First-principles data

Task: estimate the GW (G0W0 from PBE) result for Na2MgSeS [No. 24].
Answer: calculated energy band gap 4.13 eV